Calculated properties

With CHGNet 0.3.0 (machine-learned potential), we obtain for CeOS (F-43m) a mean atomic volume of 19 Å^3/atom. Calculations on GeO8Si2Sn (Immm) (at 12 GPa) with GGA-PBEsol yield a mean atomic volume of 9 Å^3/atom. With PBE+D3(BJ), we obtain for Mo2SeTe3 (P3m1) (+2% uniaxial strain along [11-20], other dimensions held) (remark: without LO-TO splitting) a highest optical phonon frequency at Γ of 311 cm⁻¹. Calculations on cubic double perovskite strontium aluminum tantalate with GGA-PBE yield a formation energy from the elements of -3.1 eV/atom. Calculations on CsCl-type CoTi with r²SCAN (remark: without LO-TO splitting) yield a highest optical phonon frequency at Γ of 244 cm⁻¹. Calculations on Co2Ni3Si10 (I4/mmm) with SevenNet-l3i5 (machine-learned potential) yield a formation energy from the elements of -0.4 eV/atom. With rev-vdW-DF2, we obtain for Ge5SiSn4 (Imm2) (+1.5% biaxial strain in the (001) plane) a density of states N(E) averaged over approximately EF ± 0.2 eV of 0.097 states/eV per atom. Calculations on vanadium mononitride (Fm-3m) (at 9 GPa) with LAK yield a density of states at the Fermi energy of 0.846 states/eV per atom and a Fermi-surface average of vF of 4.372 10⁵ m/s.